First-principles data

At the HSE06 ΔSCF on r²SCAN+rVV10 geometries level, an F atom (bonded to C; F-C 1.34 Å; one of 3 alike) of intact adsorbed hexafluoroacetylacetone (enol) on hydroxylated (001) face of monoclinic-phase HfO2 bearing 7.6 bridging OH groups per square nanometer (adsorbed at a surface density of 0.95 × 10¹⁴ per cm²) (remark: not checked against measurements; at best metastable, as a reacted form is lower) shows a F 1s binding energy shift with respect to F bonded to C in Hhfac vapor, average of 3 like atoms of -1.38 eV.